First-principles data

Compound, Symmetry, System, Method, Surface formation energy [J/m^2]
MgIn2Te4 (magnesium indium telluride), "I-4, #82", (103) slab, DFT-r2SCAN, 0.41